PBEsol gives AgCuAl2O4 [P-6m2] (+0.5% biaxial strain in the (0001) plane) an energy relative to the unstrained structure of 0.341 meV per atom and an average of the two in-plane principal stresses (tension taken as positive) of 1.766 GPa.
optB86b-vdW predicts that Ca2Au2PSb [P3m1] (at 4 GPa) has a DOS near E_F (about ±0.2 eV) of 0.068 states/eV per atom.